Within PBEsol+D3, AuAlSeS [P-1, No. 2] (remark: doubtful: it includes the strain energy of another functional's geometry) is found to have a ΔE_mix vs. C2/c AuAlS2 and C2/c AuAlSe2 of 12.25 meV per atom.